Crystal; System; Theory; Remark; Result
isolated neutral C–Ag atom pair; classical trajectories on the repulsive branch of the lowest potential curve found, C impinging on stationary Ag, laboratory impact energy; scalar-relativistic r²SCAN; not checked against measurements; "nuclear stopping cross-section ε_n at an incident energy of 111 eV 49.1 eV Å²; nuclear stopping cross-section ε_n at an incident energy of 333 eV 88.2 eV Å²; nuclear stopping cross-section ε_n at an incident energy of 1111 eV 144 eV Å²; nuclear stopping cross-section ε_n at an incident energy of 3334 eV 189 eV Å²"
isolated neutral Ne–Hf atom pair; classical trajectories on the repulsive branch of the lowest potential curve found, Hf impinging on stationary Ne, laboratory impact energy; scalar-relativistic r²SCAN; not checked against measurements; "nuclear stopping cross-section ε_n at an incident energy of 985 eV 584 eV Å²; nuclear stopping cross-section ε_n at an incident energy of 2954 eV 1040 eV Å²; nuclear stopping cross-section ε_n at an incident energy of 9845 eV 1820 eV Å²; nuclear stopping cross-section ε_n at an incident energy of 29535 eV 2720 eV Å²"
isolated neutral Ti–I atom pair; classical trajectories on the repulsive branch of the lowest potential curve found, Ti impinging on stationary I, laboratory impact energy; scalar-relativistic r²SCAN; not checked against measurements; "nuclear stopping cross-section ε_n at an incident energy of 138 eV 266 eV Å²; nuclear stopping cross-section ε_n at an incident energy of 413 eV 482 eV Å²; nuclear stopping cross-section ε_n at an incident energy of 1377 eV 812 eV Å²; nuclear stopping cross-section ε_n at an incident energy of 4132 eV 1240 eV Å²"
an isolated pair of neutral Zr and Rh atoms; lowest electronic state found, classical scattering by the repulsive part of the potential, Zr striking Rh at rest, by laboratory energy; scalar-relativistic r²SCAN; not checked against measurements; "nuclear stopping cross-section ε_n at an incident energy of 189 eV 415 eV Å²; nuclear stopping cross-section ε_n at an incident energy of 566 eV 841 eV Å²; nuclear stopping cross-section ε_n at an incident energy of 1886 eV 1650 eV Å²; nuclear stopping cross-section ε_n at an incident energy of 5659 eV 2620 eV Å²"
an isolated pair of neutral Te and Hf atoms; lowest electronic state found, classical scattering by the repulsive part of the potential, Hf striking Te at rest, by laboratory energy; scalar-relativistic r²SCAN; not checked against measurements; "nuclear stopping cross-section ε_n at an incident energy of 240 eV 666 eV Å²; nuclear stopping cross-section ε_n at an incident energy of 720 eV 1280 eV Å²; nuclear stopping cross-section ε_n at an incident energy of 2399 eV 2410 eV Å²; nuclear stopping cross-section ε_n at an incident energy of 7196 eV 4070 eV Å²"
isolated neutral Nb–Au atom pair; classical trajectories on the repulsive branch of the lowest potential curve found, Nb impinging on stationary Au, laboratory impact energy; scalar-relativistic r²SCAN; not checked against measurements; "nuclear stopping cross-section ε_n at an incident energy of 147 eV 330 eV Å²; nuclear stopping cross-section ε_n at an incident energy of 442 eV 655 eV Å²; nuclear stopping cross-section ε_n at an incident energy of 1472 eV 1290 eV Å²; nuclear stopping cross-section ε_n at an incident energy of 4415 eV 2150 eV Å²"
isolated neutral C–Ir atom pair; classical trajectories on the repulsive branch of the lowest potential curve found, Ir impinging on stationary C, laboratory impact energy; scalar-relativistic r²SCAN; not checked against measurements; "nuclear stopping cross-section ε_n at an incident energy of 1700 eV 477 eV Å²; nuclear stopping cross-section ε_n at an incident energy of 5101 eV 901 eV Å²; nuclear stopping cross-section ε_n at an incident energy of 17003 eV 1530 eV Å²; nuclear stopping cross-section ε_n at an incident energy of 51010 eV 2150 eV Å²"
isolated neutral Cr–Co atom pair; classical trajectories on the repulsive branch of the lowest potential curve found, Cr impinging on stationary Co, laboratory impact energy; scalar-relativistic r²SCAN; not checked against measurements; "nuclear stopping cross-section ε_n at an incident energy of 188 eV 272 eV Å²; nuclear stopping cross-section ε_n at an incident energy of 565 eV 515 eV Å²; nuclear stopping cross-section ε_n at an incident energy of 1882 eV 945 eV Å²; nuclear stopping cross-section ε_n at an incident energy of 5647 eV 1490 eV Å²"